Relaxed structures from a DFT study of interstitial O near the interface of SiO2 on Si0.5Ge0.5(001) strained to Si

They can include metastable forms and reference structures, such as a clean host or a free molecule. Learned potentials proposed many of the starting structures, and made any amorphous part.

A periodic cell (Ge44H6O70Si89, charge +1, net moment 1 μB), relaxed in r2SCAN:
209
Lattice="10.8886 0 0 0 10.8886 0 0.5626 0.159 30.5215" pbc="T T T"
O 2.83 8.187 0.13
O 8.354 2.692 0.242
Si 4.36 4.164 0.598
Si 1.66 7.106 0.558
Si 3.908 9.347 0.599
Si 1.28 1.258 0.669
Si 7.256 1.565 0.734
Si 7.453 7.375 0.717
Si 9.088 9.125 0.697
Si 9.427 3.807 0.815
Si 2.772 5.417 1.854
Ge 0.08 8.252 1.919
Ge 5.587 8.251 1.925
Si 2.781 0.024 1.973
Ge 5.687 2.827 2.02
Si 8.284 5.534 1.959
Si 8.252 10.842 2.096
Ge 0.085 2.652 2.159
Ge 4.185 1.423 3.325
Ge 4.176 6.788 3.282
Si 1.503 4.108 3.378
Si 6.989 4.207 3.419
Ge 9.681 6.817 3.408
Si 1.424 9.582 3.36
Ge 9.591 1.289 3.535
Si 6.849 9.577 3.46
Si 2.787 8.194 4.675
Ge 5.493 0.046 4.835
Si 2.862 2.794 4.78
Si 8.295 2.829 4.809
Ge 0.143 5.422 4.844
Ge 5.545 5.475 4.824
Si 8.276 8.217 4.786
Ge 0.111 10.821 4.918
Si 4.036 9.556 6.104
Ge 1.508 1.408 6.199
Ge 6.923 1.475 6.17
Si 4.178 4.122 6.213
Si 9.63 4.102 6.25
Ge 1.538 6.843 6.207
Ge 6.95 6.869 6.231
Si 9.577 9.502 6.27
Ge 5.423 8.277 7.501
Si 8.253 0.086 7.557
Ge 5.565 2.815 7.649
Si 2.867 5.453 7.648
Si 2.801 10.882 7.611
Ge 11.021 2.763 7.667
Si 8.293 5.447 7.652
Ge 11.009 8.18 7.667
Si 6.707 9.759 8.801
Ge 4.144 1.4 8.989
Si 1.585 4.052 9.043
Si 1.513 9.53 9.043
Ge 9.623 1.347 9.062
Si 6.99 4.101 9.063
Ge 9.766 6.661 9.08
Ge 4.225 6.838 9.051
O 7.53 8.628 9.606
Ge 5.502 0.069 10.436
Si 2.896 2.746 10.469
Si 8.315 2.755 10.49
Ge 0.237 5.301 10.503
Ge 5.636 5.442 10.492
Si 2.861 8.209 10.465
Ge 11.028 10.835 10.489
Si 8.537 7.906 10.641
Ge 1.59 1.327 11.867
Ge 6.936 1.382 11.875
Si 9.702 4.019 11.918
Si 4.26 4.067 11.874
Ge 1.591 6.755 11.873
Si 9.689 9.454 11.905
Si 4.209 9.551 11.851
Ge 7.069 6.688 12.009
Ge 5.633 8.223 13.219
Si 8.239 10.775 13.191
Ge 11.104 2.683 13.307
Si 2.956 5.392 13.291
Ge 11.032 8.077 13.284
Si 2.904 10.851 13.344
Ge 5.598 2.774 13.393
Si 8.392 5.309 13.397
Ge 9.624 1.208 14.53
Si 1.523 9.409 14.61
Si 1.628 4.05 14.681
Ge 4.313 6.833 14.653
Si 6.95 9.515 14.702
Ge 4.207 1.371 14.835
Si 7.049 4.074 14.827
Ge 9.685 6.739 14.809
Si 10.968 10.686 15.89
Si 8.42 2.602 16.034
Si 2.856 8.136 16.022
Ge 11.176 5.356 16.141
Si 8.305 8.208 16.11
Si 3.063 2.967 16.243
Ge 5.857 5.69 16.155
Ge 5.656 10.871 16.205
O 1.106 0.884 16.559
Si 10.124 3.581 17.294
Si 4.276 4.569 17.387
Si 1.878 6.547 17.449
Si 4.021 9.589 17.39
Si 9.484 9.713 17.409
Si 7.36 1.119 17.482
Si 0.847 1.968 17.74
O 2.345 2.611 17.73
Ge 6.987 7.16 17.808
O 3.113 5.593 17.952
O 8.443 10.868 17.964
H 3.096 10.541 18.068
O 5.071 3.922 18.647
H 9.7 3.97 18.649
O 10.052 8.915 18.721
O 6.859 1.964 18.782
O 1.163 7.167 18.77
Si 5.382 8.544 18.919
O 0.371 1.138 19.043
Si 6.374 3.371 19.422
O 7.595 4.449 19.439
O 9.642 6.377 19.501
Si 10.685 7.631 19.494
Si 8.058 6 19.681
O 5.98 9.84 19.752
O 4.783 7.518 20.054
Si 10.966 1.208 20.633
O 5.895 3.102 20.922
O 9.374 1.159 20.988
O 11.076 8.114 20.984
O 0.714 2.593 21.133
Si 5.673 10.405 21.249
O 4.681 0.787 21.301
O 7.765 6.322 21.255
O 0.743 10.758 21.275
O 3.294 2.977 21.506
Si 4.581 7.667 21.663
Si 4.744 2.341 21.76
O 1.611 4.967 21.882
Si 10.967 9.428 21.925
O 7.073 10.891 21.863
Si 1.81 3.347 22.044
O 3.051 7.277 22.005
Si 8.63 0.254 22.124
O 4.96 9.195 22.067
O 9.387 9.712 22.169
O 5.534 6.662 22.483
Si 7.032 6.108 22.693
Si 2.342 6.069 22.816
O 7.015 4.55 23.152
O 5.221 2.53 23.298
O 0.812 9.156 23.329
O 8.768 0.995 23.546
O 1.534 2.821 23.544
O 3.491 5.24 23.602
O 1.352 6.67 23.937
O 7.714 6.976 23.877
Si 6.223 3.508 24.119
H 1.988 3.228 24.289
Si 0.679 8.034 24.48
O 10.032 7.718 24.776
Si 8.109 1.217 24.996
O 7.225 2.572 24.972
Si 3.933 5.13 25.141
O 5.36 4.386 25.174
Si 8.585 7.218 25.216
O 7.207 10.805 25.398
O 2.761 4.213 25.799
O 4.036 6.589 25.817
O 1.364 8.564 25.827
O 9.332 1.43 26.033
O 8.698 5.809 26.027
O 7.968 8.372 26.181
O 5.447 8.842 26.174
H 2.796 10.599 26.326
Si 6.89 9.564 26.397
O 0.767 2.696 26.634
Si 4.557 7.681 26.893
Si 2.15 9.433 26.937
Si 10.171 2.244 27.135
Si 2.042 3.573 27.091
O 9.374 3.616 27.495
Si 8.969 5.19 27.495
O 3.284 8.43 27.563
O 3.122 2.625 27.827
O 5.284 4.181 27.912
O 6.911 10.19 27.903
O 5.44 6.863 27.991
O 1.631 4.785 28.071
O 1.112 9.957 28.073
O 5.392 1.482 28.239
O 10.183 6.047 28.183
O 10.381 1.211 28.376
O 7.612 5.347 28.359
Si 4.569 2.845 28.503
Si 6.024 5.472 28.58
Si 6.16 0.252 28.969
Si 0.587 5.548 29.029
Si 11.02 10.773 29.061
O 9.882 9.764 29.648
O 1.406 6.745 29.751
H 7.703 7.301 29.813
O 5.092 10.24 29.799
O 7.246 0.93 29.956
O 4.402 3.148 30.093
O 10.921 4.493 30.115
H 2.38 2.306 30.162
O 5.723 5.418 30.185
O 0.917 0.317 30.409

A periodic cell (Ge44H6O70Si89, charge -2), relaxed in r2SCAN:
209
Lattice="10.8886 0 0 0 10.8886 0 0.5626 0.159 30.5215" pbc="T T T"
O 2.859 8.148 0.119
O 8.376 2.646 0.235
Si 4.397 4.135 0.644
Si 1.69 7.075 0.596
Si 3.935 9.306 0.623
Si 1.328 1.232 0.711
Si 7.504 7.345 0.743
Si 9.133 9.098 0.739
Si 7.276 1.533 0.773
Si 9.441 3.765 0.832
Si 2.798 5.383 1.874
Ge 5.625 8.219 1.931
Si 8.306 5.481 1.974
Ge 0.129 8.225 1.956
Si 2.828 10.872 1.998
Ge 5.717 2.792 2.063
Si 8.273 10.807 2.116
Ge 0.101 2.62 2.168
Ge 4.217 6.756 3.301
Ge 4.231 1.365 3.385
Si 1.531 4.064 3.398
Ge 9.707 6.768 3.412
Si 1.488 9.549 3.408
Si 7.03 4.157 3.475
Si 6.862 9.55 3.488
Ge 9.601 1.269 3.555
Si 2.872 8.167 4.712
Si 2.887 2.748 4.8
Ge 0.178 5.39 4.848
Ge 5.56 5.426 4.843
Si 8.3 8.174 4.767
Ge 5.588 0.042 4.923
Si 8.277 2.732 4.869
Ge 0.139 10.802 4.902
Ge 1.526 1.372 6.23
Si 9.645 4.056 6.225
Ge 1.619 6.787 6.201
Ge 6.971 6.832 6.238
Si 9.636 9.437 6.217
Si 4.127 9.524 6.177
Si 4.225 4.038 6.254
Ge 7.137 1.266 6.371
Ge 5.645 2.712 7.636
Si 2.888 5.38 7.644
Si 8.291 5.375 7.614
Ge 0.168 8.11 7.614
Ge 5.476 8.187 7.6
Si 2.824 10.844 7.633
Ge 0.143 2.764 7.657
Si 8.473 10.569 7.937
Ge 4.144 1.401 9.002
Ge 9.655 6.694 9.022
Si 1.482 9.525 9.047
O 9.333 9.486 8.99
Ge 9.636 1.419 9.095
Si 1.538 4.079 9.055
Si 6.951 4.102 9.068
Ge 4.182 6.778 9.078
Si 6.684 9.556 9.075
Si 8.49 8.463 10.105
Si 2.838 8.216 10.448
Si 2.893 2.786 10.458
Si 8.293 2.792 10.487
Ge 11.015 5.347 10.468
Ge 5.663 5.49 10.512
Ge 5.42 10.928 10.496
Ge 11.037 10.89 10.51
Ge 1.52 6.779 11.838
Ge 7.187 6.958 11.75
Ge 1.596 1.376 11.874
Ge 6.904 1.394 11.863
Si 4.251 4.115 11.858
Si 9.643 4.07 11.929
Si 9.608 9.507 11.87
Si 4.127 9.557 11.912
Ge 10.952 8.113 13.229
Ge 5.635 8.223 13.154
Si 8.209 10.814 13.199
Ge 11.076 2.728 13.279
Si 2.91 5.427 13.253
Si 8.306 5.451 13.277
Ge 5.566 2.804 13.368
Si 2.85 10.895 13.368
Ge 9.594 1.262 14.522
Ge 4.28 6.88 14.604
Si 1.441 9.441 14.581
Si 1.591 4.091 14.66
Si 7.027 4.156 14.742
Si 6.891 9.542 14.677
Ge 4.18 1.408 14.834
Ge 9.63 6.772 14.769
Si 10.918 10.722 15.876
Si 8.369 2.672 15.99
Si 2.81 8.175 15.975
Ge 11.129 5.398 16.107
Ge 5.807 5.715 16.108
Si 8.268 8.251 16.081
Si 3.026 3.007 16.221
Ge 5.618 10.898 16.196
O 1.081 0.878 16.586
Si 10.084 3.615 17.262
Si 7.319 1.168 17.438
Si 4.233 4.615 17.357
Si 1.837 6.587 17.398
Si 3.977 9.608 17.375
Si 9.43 9.76 17.385
Si 0.809 2.007 17.711
O 2.304 2.654 17.72
Ge 6.944 7.184 17.764
O 3.071 5.64 17.937
O 8.408 10.931 17.96
H 3.067 10.54 18.102
O 5.018 3.982 18.648
H 9.686 3.989 18.634
O 1.125 7.215 18.733
O 9.995 8.968 18.723
O 6.811 2.005 18.757
Si 5.351 8.551 18.884
O 11.238 1.206 19.052
Si 6.328 3.412 19.387
O 7.555 4.481 19.442
Si 10.646 7.669 19.447
O 9.606 6.413 19.485
Si 8.015 6.041 19.641
O 5.957 9.838 19.749
O 4.774 7.529 20.055
Si 10.934 1.234 20.625
O 5.856 3.126 20.898
O 9.343 1.173 20.991
O 11.054 8.129 20.952
O 0.67 2.603 21.19
O 7.75 6.344 21.241
Si 5.654 10.407 21.232
O 4.665 0.793 21.297
O 0.711 10.778 21.262
O 3.264 2.964 21.526
Si 4.73 2.349 21.742
Si 4.58 7.675 21.654
O 1.604 4.97 21.896
Si 10.943 9.435 21.892
O 7.048 10.896 21.867
O 3.052 7.279 22.014
Si 8.607 0.255 22.115
Si 1.789 3.35 22.069
O 4.943 9.206 22.073
O 9.363 9.712 22.153
O 5.531 6.679 22.496
Si 7.033 6.119 22.676
Si 2.341 6.074 22.821
O 7.013 4.557 23.139
O 5.222 2.534 23.28
O 0.796 9.162 23.296
O 8.759 0.978 23.547
O 1.526 2.846 23.58
O 3.482 5.243 23.615
O 1.341 6.681 23.93
O 7.728 6.968 23.872
Si 6.225 3.509 24.102
H 1.989 3.257 24.319
Si 0.679 8.055 24.462
O 10.035 7.746 24.778
Si 8.111 1.212 25
O 7.226 2.568 24.953
O 5.364 4.38 25.161
Si 3.936 5.123 25.152
Si 8.594 7.217 25.215
O 7.207 10.803 25.412
O 2.771 4.202 25.81
O 4.049 6.583 25.821
O 1.394 8.596 25.785
O 9.343 1.437 26.02
O 8.731 5.811 26.02
O 7.966 8.367 26.175
O 5.45 8.834 26.199
Si 6.894 9.561 26.42
H 2.837 10.593 26.354
O 0.785 2.681 26.652
Si 4.563 7.665 26.915
Si 2.159 9.431 26.941
Si 10.183 2.232 27.146
Si 2.059 3.562 27.117
O 9.384 3.61 27.474
Si 8.993 5.189 27.498
O 3.274 8.405 27.56
O 3.15 2.617 27.834
O 5.31 4.16 27.909
O 6.932 10.183 27.916
O 5.441 6.837 28.001
O 1.094 9.948 28.039
O 1.646 4.781 28.076
O 5.404 1.454 28.235
O 10.214 6.037 28.173
O 7.625 5.347 28.333
O 10.376 1.185 28.367
Si 4.599 2.826 28.524
Si 6.04 5.449 28.602
Si 6.169 0.233 29.001
Si 0.599 5.53 29.058
Si 11.034 10.759 29.079
O 9.915 9.75 29.672
O 1.419 6.718 29.775
H 7.759 7.293 29.829
O 5.099 10.202 29.793
O 7.25 0.92 29.969
O 4.452 3.129 30.101
O 10.905 4.448 30.088
H 2.449 2.289 30.223
O 5.757 5.385 30.196
O 0.987 0.32 30.368

A periodic cell (Ge44H6O70Si89, charge -2), relaxed in r2SCAN:
209
Lattice="10.8886 0 0 0 10.8886 0 0.5626 0.159 30.5215" pbc="T T T"
O 2.837 8.182 0.1
O 8.361 2.686 0.231
Si 4.358 4.158 0.639
Si 1.668 7.114 0.59
Si 3.903 9.34 0.625
Si 1.296 1.274 0.704
Si 9.085 9.122 0.727
Si 7.261 1.572 0.767
Si 7.461 7.379 0.753
Si 9.42 3.798 0.852
Si 2.76 5.408 1.857
Ge 0.083 8.261 1.927
Ge 5.584 8.255 1.937
Si 2.781 0.015 1.979
Ge 5.696 2.833 2.043
Si 8.286 5.523 1.969
Si 8.247 10.833 2.104
Ge 0.078 2.646 2.18
Ge 4.176 1.424 3.338
Ge 4.17 6.781 3.295
Si 1.507 4.101 3.391
Si 6.999 4.21 3.448
Ge 9.679 6.819 3.419
Si 1.427 9.581 3.379
Si 6.85 9.572 3.473
Ge 9.577 1.28 3.562
Si 2.79 8.193 4.659
Ge 5.486 0.029 4.831
Si 2.86 2.798 4.778
Si 8.293 2.828 4.814
Ge 0.14 5.408 4.848
Ge 5.544 5.462 4.83
Si 8.274 8.22 4.772
Ge 0.115 10.813 4.922
Si 4.03 9.541 6.106
Ge 1.518 1.406 6.212
Ge 6.922 1.459 6.171
Si 4.171 4.111 6.224
Ge 1.553 6.836 6.204
Ge 6.96 6.867 6.237
Si 9.624 4.088 6.264
Si 9.571 9.494 6.268
Si 8.245 0.061 7.543
Ge 5.418 8.268 7.491
Ge 5.572 2.811 7.637
Si 2.853 5.431 7.631
Si 8.286 5.431 7.638
Ge 11.02 8.187 7.641
Si 2.804 10.864 7.603
Ge 11.018 2.76 7.657
Si 6.7 9.742 8.797
Ge 4.149 1.39 8.986
Si 1.583 4.041 9.037
Ge 4.208 6.822 9.046
Si 1.521 9.523 9.041
Ge 9.612 1.333 9.057
Si 6.999 4.09 9.062
Ge 9.77 6.665 9.055
O 7.499 8.598 9.613
Ge 5.515 0.058 10.431
Si 2.865 8.207 10.445
Si 2.899 2.74 10.458
Si 8.321 2.751 10.472
Ge 0.236 5.299 10.485
Ge 5.632 5.417 10.47
Ge 11.029 10.816 10.471
Si 8.542 7.891 10.623
Si 4.205 9.543 11.833
Ge 1.6 1.307 11.852
Ge 6.95 1.374 11.87
Si 4.261 4.048 11.869
Si 9.7 4.014 11.9
Ge 1.6 6.747 11.863
Si 9.691 9.442 11.899
Ge 7.072 6.663 11.986
Ge 5.645 8.22 13.186
Si 8.251 10.764 13.178
Ge 11.12 2.686 13.271
Si 2.96 5.374 13.268
Ge 11.034 8.066 13.269
Si 2.904 10.834 13.318
Ge 5.607 2.775 13.382
Si 8.389 5.292 13.376
Ge 9.636 1.212 14.512
Ge 4.312 6.833 14.629
Si 1.521 9.405 14.598
Si 1.636 4.045 14.667
Si 6.952 9.511 14.688
Ge 4.202 1.368 14.82
Si 7.052 4.077 14.826
Ge 9.676 6.727 14.797
Si 10.965 10.677 15.868
Si 8.427 2.605 16.014
Si 2.857 8.133 16.003
Ge 11.183 5.354 16.118
Ge 5.854 5.688 16.135
Si 8.304 8.205 16.09
Si 3.069 2.968 16.221
Ge 5.665 10.874 16.184
O 1.107 0.845 16.588
Si 10.134 3.576 17.271
Si 4.27 4.575 17.364
Si 1.883 6.541 17.426
Si 4.029 9.588 17.369
Si 9.476 9.713 17.38
Si 7.37 1.116 17.456
Si 0.855 1.968 17.722
O 2.356 2.601 17.722
Ge 6.981 7.158 17.787
O 3.115 5.595 17.968
O 8.452 10.873 17.977
H 3.122 10.527 18.088
O 5.067 3.928 18.64
H 9.718 3.954 18.636
O 10.045 8.919 18.714
O 6.865 1.962 18.772
O 1.163 7.16 18.76
Si 5.386 8.54 18.894
O 0.393 1.171 19.063
Si 6.373 3.37 19.394
O 7.594 4.446 19.455
O 9.638 6.378 19.508
Si 10.682 7.63 19.463
Si 8.047 6.008 19.659
O 5.981 9.831 19.759
O 4.785 7.525 20.057
Si 10.961 1.217 20.634
O 5.89 3.094 20.904
O 9.367 1.163 20.991
O 11.075 8.112 20.965
O 0.694 2.59 21.191
Si 5.667 10.402 21.24
O 4.67 0.782 21.304
O 7.765 6.325 21.251
O 0.729 10.762 21.281
O 3.287 2.974 21.508
Si 4.743 2.341 21.742
Si 4.586 7.671 21.656
O 1.611 4.966 21.902
Si 10.953 9.42 21.903
O 7.06 10.9 21.871
O 3.057 7.277 22.015
Si 8.622 0.25 22.115
Si 1.812 3.347 22.066
O 4.957 9.198 22.078
O 9.371 9.702 22.148
O 5.535 6.669 22.491
Si 7.036 6.112 22.683
Si 2.346 6.073 22.826
O 7.011 4.553 23.148
O 5.218 2.532 23.283
O 0.792 9.153 23.314
O 8.772 0.975 23.546
O 1.566 2.833 23.576
O 3.49 5.242 23.615
O 1.351 6.678 23.94
O 7.718 6.971 23.879
Si 6.22 3.506 24.108
H 2.01 3.257 24.318
Si 0.674 8.043 24.477
O 10.03 7.72 24.78
O 7.226 2.565 24.949
Si 8.117 1.214 24.995
O 5.357 4.373 25.169
Si 3.936 5.132 25.156
Si 8.582 7.217 25.225
O 7.214 10.807 25.409
O 2.757 4.232 25.818
O 4.058 6.598 25.809
O 1.368 8.588 25.81
O 9.347 1.448 26.012
O 8.701 5.812 26.034
O 7.966 8.378 26.18
O 5.449 8.85 26.193
H 2.812 10.594 26.337
Si 6.893 9.573 26.424
O 0.772 2.707 26.646
Si 4.563 7.681 26.909
Si 2.147 9.438 26.947
Si 10.175 2.248 27.143
Si 2.045 3.583 27.121
O 9.366 3.617 27.48
Si 8.974 5.194 27.511
O 3.273 8.418 27.554
O 3.137 2.63 27.825
O 5.292 4.179 27.91
O 6.919 10.202 27.917
O 5.443 6.855 27.993
O 1.63 4.79 28.093
O 1.099 9.966 28.057
O 5.39 1.473 28.229
O 10.198 6.044 28.175
O 10.369 1.199 28.358
O 7.611 5.35 28.354
Si 4.582 2.843 28.52
Si 6.024 5.466 28.607
Si 6.158 0.258 29.002
Si 0.585 5.552 29.068
Si 11.019 10.777 29.081
O 9.892 9.768 29.66
O 1.403 6.753 29.765
H 7.696 7.306 29.847
O 5.089 10.235 29.803
O 7.239 0.96 29.96
O 4.427 3.144 30.098
O 10.895 4.488 30.118
H 2.396 2.335 30.207
O 5.717 5.411 30.195
O 0.944 0.356 30.381

A periodic cell (Ge44H6O70Si89), relaxed in r2SCAN:
209
Lattice="10.8886 0 0 0 10.8886 0 0.5626 0.159 30.5215" pbc="T T T"
O 2.883 8.171 0.13
O 8.403 2.68 0.242
Si 4.412 4.159 0.622
Si 1.708 7.099 0.581
Si 3.961 9.327 0.618
Si 1.352 1.25 0.678
Si 7.518 7.388 0.723
Si 9.159 9.128 0.729
Si 7.304 1.558 0.752
Si 9.473 3.8 0.817
Si 2.823 5.413 1.865
Si 8.335 5.538 1.939
Ge 5.643 8.238 1.939
Ge 5.74 2.813 2.035
Ge 0.155 8.254 1.952
Si 2.849 10.897 1.981
Ge 0.151 2.658 2.14
Si 8.302 10.84 2.107
Ge 4.224 6.778 3.312
Ge 4.253 1.392 3.358
Si 1.562 4.097 3.389
Si 7.037 4.232 3.403
Ge 9.724 6.81 3.41
Si 1.529 9.574 3.402
Ge 9.659 1.296 3.522
Si 6.902 9.567 3.474
Si 8.378 2.876 4.742
Si 2.904 8.204 4.743
Si 2.923 2.775 4.779
Ge 0.201 5.429 4.832
Ge 5.577 5.44 4.832
Si 8.317 8.203 4.787
Ge 0.193 10.838 4.888
Ge 5.577 10.912 4.881
Ge 7.037 1.53 6.103
Ge 1.591 1.391 6.213
Si 9.697 4.102 6.236
Ge 1.592 6.836 6.217
Ge 6.987 6.829 6.232
Si 4.188 9.517 6.237
Si 9.668 9.5 6.216
Si 4.222 4.074 6.251
Si 8.502 0.237 7.425
Ge 0.237 2.805 7.628
Si 2.874 5.412 7.644
Si 8.306 5.399 7.617
Ge 0.145 8.173 7.646
Si 2.848 10.844 7.634
Ge 5.623 2.733 7.653
Ge 5.518 8.128 7.656
O 7.384 10.527 8.434
Ge 4.207 1.315 9.029
Ge 9.752 1.433 9.028
Ge 9.636 6.761 9.037
Si 1.572 4.094 9.063
Si 6.989 4.079 9.058
Ge 4.167 6.755 9.094
Si 1.512 9.516 9.054
Si 6.686 9.347 9.294
Si 2.889 2.715 10.443
Si 8.3 2.711 10.448
Ge 5.591 5.375 10.488
Ge 11.006 5.352 10.457
Si 8.266 8.089 10.466
Si 2.817 8.17 10.476
Ge 11.011 10.831 10.467
Ge 5.388 10.81 10.605
Si 9.57 9.467 11.819
Ge 1.545 1.331 11.864
Ge 6.891 1.351 11.861
Si 4.206 4.034 11.884
Si 9.627 4.028 11.889
Ge 1.504 6.741 11.862
Ge 6.97 6.752 11.93
Si 4.038 9.51 11.985
Ge 10.929 8.095 13.215
Ge 5.549 8.207 13.245
Si 8.193 10.777 13.186
Ge 11.046 2.703 13.271
Si 2.889 5.38 13.268
Si 8.314 5.359 13.325
Ge 5.553 2.753 13.379
Si 2.775 10.865 13.406
Ge 9.577 1.22 14.514
Si 1.392 9.401 14.613
Si 1.567 4.049 14.667
Ge 4.24 6.805 14.661
Si 6.891 9.515 14.692
Ge 4.151 1.37 14.84
Si 6.991 4.1 14.779
Ge 9.617 6.751 14.771
Si 10.886 10.698 15.899
Si 8.354 2.619 15.994
Si 2.776 8.135 15.994
Ge 11.108 5.363 16.108
Si 8.253 8.216 16.094
Si 3.009 2.976 16.23
Ge 5.798 5.676 16.154
Ge 5.59 10.862 16.199
O 1.057 0.867 16.571
Si 10.061 3.582 17.262
Si 4.211 4.574 17.39
Si 1.81 6.551 17.421
Si 3.953 9.573 17.38
Si 9.407 9.732 17.409
Si 7.287 1.135 17.452
Si 0.791 1.977 17.723
O 2.287 2.623 17.719
Ge 6.933 7.165 17.787
O 3.044 5.603 17.942
O 8.364 10.888 17.961
H 3.035 10.524 18.07
H 9.637 3.969 18.619
O 4.986 3.941 18.676
O 1.099 7.189 18.739
O 9.974 8.936 18.73
O 6.787 1.987 18.752
Si 5.331 8.54 18.906
O 11.216 1.169 19.046
Si 6.31 3.386 19.411
O 7.531 4.462 19.429
O 9.592 6.384 19.482
Si 10.627 7.644 19.472
Si 8.005 6.012 19.661
O 5.927 9.839 19.743
O 4.766 7.507 20.059
Si 10.938 1.212 20.633
O 5.863 3.098 20.921
O 9.348 1.157 20.993
O 11.037 8.111 20.966
O 0.689 2.585 21.165
O 7.74 6.325 21.247
Si 5.65 10.395 21.245
O 4.662 0.78 21.321
O 0.718 10.754 21.257
O 3.272 2.96 21.544
Si 4.571 7.657 21.665
Si 4.729 2.334 21.774
O 1.597 4.958 21.901
Si 10.949 9.422 21.911
O 7.057 10.872 21.854
O 3.041 7.265 22.01
Si 8.61 0.247 22.127
Si 1.787 3.338 22.072
O 4.945 9.185 22.073
O 9.374 9.709 22.181
O 5.525 6.659 22.496
Si 7.026 6.104 22.69
Si 2.337 6.061 22.827
O 7.016 4.544 23.145
O 5.229 2.52 23.307
O 0.819 9.148 23.302
O 8.75 0.993 23.546
O 1.506 2.827 23.576
O 3.49 5.235 23.608
O 1.352 6.668 23.948
O 7.718 6.965 23.876
Si 6.232 3.504 24.121
H 1.968 3.232 24.318
Si 0.685 8.043 24.47
O 10.034 7.739 24.759
Si 8.122 1.221 25.008
O 7.235 2.575 24.981
Si 3.945 5.13 25.145
O 5.372 4.387 25.171
Si 8.598 7.216 25.21
O 7.225 10.808 25.418
O 2.779 4.211 25.805
O 4.058 6.591 25.815
O 1.374 8.585 25.809
O 9.361 1.444 26.023
O 8.738 5.81 26.019
O 7.978 8.365 26.179
O 5.463 8.845 26.197
H 2.836 10.589 26.322
Si 6.91 9.562 26.415
O 0.8 2.697 26.661
Si 4.574 7.675 26.904
Si 2.169 9.434 26.931
Si 10.196 2.246 27.144
Si 2.078 3.574 27.112
O 9.397 3.62 27.49
Si 9.009 5.199 27.495
O 3.288 8.416 27.558
O 3.171 2.63 27.831
O 5.342 4.171 27.916
O 6.952 10.184 27.917
O 5.453 6.851 27.999
O 1.681 4.796 28.081
O 1.133 9.97 28.056
O 10.234 6.05 28.168
O 5.429 1.47 28.25
O 10.394 1.204 28.376
O 7.652 5.373 28.351
Si 4.618 2.842 28.516
Si 6.063 5.47 28.593
Si 6.201 0.245 28.991
Si 0.626 5.552 29.038
Si 11.055 10.778 29.071
O 9.936 9.764 29.67
O 1.436 6.744 29.773
H 7.763 7.339 29.814
O 5.138 10.222 29.808
O 7.288 0.928 29.966
O 4.456 3.152 30.1
O 10.945 4.479 30.092
H 2.472 2.278 30.168
O 5.778 5.41 30.196
O 0.977 0.33 30.396
